With r2SCAN, we obtain for monoclinic Ca2LaSbO6 (space group P21/c, monoclinic) a density of 5.18 g/cm³, an energy above competing phases of 64 meV/atom and a cohesive energy of 5.62 eV/atom.
With r2SCAN, we obtain for monoclinic PaHfCo2 intermetallic (space group P21/m, monoclinic) a net magnetic moment of 0.0 μB per atom.
Calculations on tetragonal YAu6Si2 (yttrium gold silicide) (space group P4/mmm, tetragonal) with r2SCAN yield a shear modulus of 24 GPa and a Young's modulus of 69 GPa.
With r2SCAN+rVV10, we obtain for tetragonal Cd4ZnTe5 (cadmium zinc telluride) (space group I-4, tetragonal) a volume of 33 Å³ per atom.
With ensemble Monte Carlo (on r2SCAN's valleys corrected by HSE06), we obtain for hexagonal SrCaP2 (strontium calcium phosphide) (space group P-62m, hexagonal) an electron mobility along the field by Monte Carlo of 250 cm²/(V s).
Calculations on Zr3CoSi3 (space group C2/m) with r2SCAN yield a ratio of the second-greatest to the greatest of the three principal plasma energies of 0.98, a share of sunlight that a flat surface absorbs of 47 %, a transmittance of daylight through a film 10 nm thick of 25.9 %, a plasmonic quality −ε1/ε2 at 555 nm of 0.00, a reflectance at 555 nm of 48 % and a contrast of the reflectance between polarisations at 555 nm of 4 points.
With Boltzmann equation in r2SCAN+rVV10, with Cd's mass set to 65.4, we obtain for CdZn4Te5 (space group I-4m2) (temperature: 300, mass of: Cd, mass: 65.4) a share of the lattice thermal conductivity that is tunnelling between modes at 300 K by the Boltzmann equation in r2SCAN, with one element's mass changed of 1.84 %, a share of the heat-carrying phonons' scattering that is by four-phonon collisions at 300 K by the Boltzmann equation in r2SCAN, with one element's mass changed of 27.4 %, a free path beyond which half of the heat is carried at 300 K by the Boltzmann equation in r2SCAN, with one element's mass changed of 171.6 nm, a lattice thermal conductivity along a at 300 K by the Boltzmann equation in r2SCAN, with one element's mass changed of 9.60 W/(m K), a lattice thermal conductivity along b at 300 K by the Boltzmann equation in r2SCAN, with one element's mass changed of 9.60 W/(m K) and a lattice thermal conductivity along c at 300 K by the Boltzmann equation in r2SCAN, with one element's mass changed of 6.31 W/(m K).
With Meep, on r2SCAN with the gap of HSE06, we obtain for orthorhombic CaPbZr2O6 (calcium lead zirconium oxide) (space group Pmc21, orthorhombic) an efficiency of a flat lens's zone at 532 nm of 42.8 %.
With r2SCAN, we obtain for the (141) surface of tetragonal Fe2NiB (iron nickel boride) (space group I-4, tetragonal) a surface energy of 2.6 J/m².
Calculations on triclinic BaIrO4 (barium iridium oxide) (space group P-1, triclinic) with r2SCAN yield a shear modulus of 23 GPa and a Young's modulus of 63 GPa.
With r2SCAN, we obtain for the (01-12) surface of rhombohedral Pb2HfZrO6 (lead hafnium zirconium oxide) (space group R3, rhombohedral) a surface energy of 1.1 J/m².
With HSE06, we obtain for monoclinic CuRh(SO4)2 (space group C2/m, monoclinic) a net magnetic moment of 0.0 μB per atom.
Calculations on cubic Hf3ZrN4 (hafnium zirconium nitride) (space group Pm-3m, cubic) with r2SCAN yield a logarithmic mean energy of the phonons that couple in r2SCAN of 24.4 meV, a London penetration depth without defects in r2SCAN of 30 nm, a coherence length without defects in r2SCAN of 59 nm, a spread of the superconducting gap over the Fermi surface in r2SCAN of 48 % and a product of λ and the phonons' mean square energy in r2SCAN of 1193 meV².
Calculations on CsGaS2-mC16 (space group C2/c) with strained cells' levels (r2SCAN, without spin-orbit coupling) yield an electrons' deformation potential of 0.5 eV.
With r2SCAN+U+rVV10, we obtain for rock-salt CaO (space group Fm-3m) a net magnetic moment of 0.0 μB per atom.
Calculations on hexagonal Ti3PtC2 (titanium platinum carbide) (space group P63/mmc, hexagonal) (element: Pt, at: M) with r2SCAN, harmonic yield a root-mean-square displacement of Pt along one axis at 0 K by r2SCAN of 0.0356 Å and a root-mean-square displacement of Pt along one axis at 298 K by r2SCAN of 0.094 Å.